Within PBEsol on r2SCAN geometries, an excess Rh atom in non-crystalline TiN (geometry-optimized from the largest cavities, site average) (remark: the same calculation in r2SCAN missed its lab check; a learned potential made the glass; single hops understate the barrier to diffusion) is found to have a min Em (single hop) of 1.73 eV and a solution energy at the saddle point of the lowest-barrier hop, relative to bulk Rh of 2.10 eV. Within r²SCAN, an excess Mo atom in non-crystalline Ti38B25N37 (geometry-optimized from the largest cavities, site average) (remark: this method missed its lab check; a learned potential made the glass; the glass settled further at some sites; single hops understate the barrier to diffusion) is found to have a min Em (single hop) of 2.33 eV and a solution energy at the saddle point of the lowest-barrier hop, relative to bulk Mo of 2.71 eV. an excess Zn atom in non-crystalline Ta4N5 (geometry-optimized from the largest cavities, site average) was studied in r²SCAN (remark: this method missed its lab check; a learned potential made the glass; the glass settled further at some sites; single hops understate the barrier to diffusion), where its min Em (single hop) equals 1.10 eV and its solution energy at the saddle point of the lowest-barrier hop, relative to bulk Zn equals 2.20 eV. Within r²SCAN, an excess Nb atom in non-crystalline W2N (geometry-optimized from the largest cavities, site average) (remark: this method missed its lab check; a learned potential made the glass; other atoms move most in some hops; the glass settled further at some sites; single hops understate the barrier to diffusion) is found to have a min Em (single hop) of 1.58 eV and a solution energy at the saddle point of the lowest-barrier hop, relative to bulk Nb of 0.99 eV. an excess Ta atom in non-crystalline Ta4N (geometry-optimized from the largest cavities, site average) was studied in PBEsol on r2SCAN geometries (remark: the same calculation in r2SCAN missed its lab check; a learned potential made the glass; other atoms move most in some hops; single hops understate the barrier to diffusion), where its min Em (single hop) equals 2.31 eV and its solution energy at the saddle point of the lowest-barrier hop, relative to bulk Ta equals 2.45 eV. an excess Be atom in non-crystalline Ta2N (geometry-optimized from the largest cavities, site average) was studied in r²SCAN (remark: this method missed its lab check; a learned potential made the glass; the glass settled further at some sites; single hops understate the barrier to diffusion), where its min Em (single hop) equals 1.10 eV and its solution energy at the saddle point of the lowest-barrier hop, relative to bulk Be equals 0.88 eV. an excess Sn atom in non-crystalline Ti42Si8N50 (geometry-optimized from the largest cavities, site average) was studied in RPBE on r2SCAN geometries (remark: the same calculation in r2SCAN missed its lab check; a learned potential made the glass; the glass settled further at some sites; single hops understate the barrier to diffusion), where its min Em (single hop) equals 2.74 eV and its solution energy at the saddle point of the lowest-barrier hop, relative to bulk Sn equals 3.82 eV. Within r²SCAN, an excess Rh atom in non-crystalline Ti38B25N37 (geometry-optimized from the largest cavities, site average) (remark: this method missed its lab check; a learned potential made the glass; some hops end in hardly any well; single hops understate the barrier to diffusion) is found to have a min Em (single hop) of 1.07 eV and a solution energy at the saddle point of the lowest-barrier hop, relative to bulk Rh of 1.20 eV. Within PBEsol on r2SCAN geometries, an excess Cu atom in non-crystalline W64B20N16 (geometry-optimized from the largest cavities, site average) (remark: the same calculation in r2SCAN missed its lab check; a learned potential made the glass; single hops understate the barrier to diffusion) is found to have a min Em (single hop) of 1.69 eV and a solution energy at the saddle point of the lowest-barrier hop, relative to bulk Cu of 2.49 eV. an excess W atom in non-crystalline Ru50Zr50 (geometry-optimized from the largest cavities, site average) was studied in r²SCAN (remark: this method missed its lab check; a learned potential made the glass; other atoms move most in some hops; single hops understate the barrier to diffusion), where its min Em (single hop) equals 0.94 eV. Within RPBE on r2SCAN geometries, an excess Na atom in non-crystalline W2C (geometry-optimized from the largest cavities, site average) (remark: the same calculation in r2SCAN missed its lab check; a learned potential made the glass; the glass settled further at some sites; single hops understate the barrier to diffusion) is found to have a min Em (single hop) of 2.05 eV and a solution energy at the saddle point of the lowest-barrier hop, relative to bulk Na of 4.74 eV. Within PBEsol on r2SCAN geometries, an excess Ru atom in non-crystalline W2N (geometry-optimized from the largest cavities, site average) (remark: the same calculation in r2SCAN missed its lab check; a learned potential made the glass; a lower path may be missing; single hops understate the barrier to diffusion) is found to have a min Em (single hop) of 1.72 eV and a solution energy at the saddle point of the lowest-barrier hop, relative to bulk Ru of 1.99 eV. an excess Si atom in non-crystalline Ru37Ta37N26 (geometry-optimized from the largest cavities, site average) was studied in RPBE on r2SCAN geometries (remark: the same calculation in r2SCAN missed its lab check; a learned potential made the glass; other atoms move most in some hops; single hops understate the barrier to diffusion), where its min Em (single hop) equals 0.97 eV and its solution energy at the saddle point of the lowest-barrier hop, relative to bulk Si equals 1.51 eV. an extra Al atom in amorphous Ru50Zr50 (relaxed from the largest voids, mean over sites) was studied in PBEsol on r2SCAN geometries (remark: the same calculation in r2SCAN missed its lab check; a learned potential made the glass; single hops understate the barrier to diffusion), where its min Em (single hop) equals 1.11 eV. Within PBEsol on r2SCAN geometries, an excess Rh atom in non-crystalline Ru50Zr50 (geometry-optimized from the largest cavities, site average) (remark: the same calculation in r2SCAN missed its lab check; a learned potential made the glass; single hops understate the barrier to diffusion) is found to have a min Em (single hop) of 1.07 eV. an extra Ag atom in amorphous Ti37Al27C36 (relaxed from the largest voids, mean over sites) was studied in RPBE on r2SCAN geometries (remark: the same calculation in r2SCAN missed its lab check; a learned potential made the glass; the glass settled further at some sites; single hops understate the barrier to diffusion), where its min Em (single hop) equals 0.77 eV and its solution energy at the saddle point of the lowest-barrier hop, relative to bulk Ag equals 1.58 eV.